{"compound": "C5H3CuIN3S", "space_group": "P21/c, no. 14", "method": "r2SCAN+rVV10", "elastic stiffness constant C11 [GPa]": 28.3, "elastic stiffness constant C12 [GPa]": 15.5, "elastic stiffness constant C13 [GPa]": 15.8, "elastic stiffness constant C22 [GPa]": 21.0, "elastic stiffness constant C23 [GPa]": 13.4, "elastic stiffness constant C33 [GPa]": 29.0}
{"compound": "LaRhCu4", "space_group": "Cmmm", "method": "DFT-r2SCAN", "elastic stiffness constant C44 [GPa]": 56.2, "elastic stiffness constant C55 [GPa]": 40.9, "elastic stiffness constant C66 [GPa]": 58.4}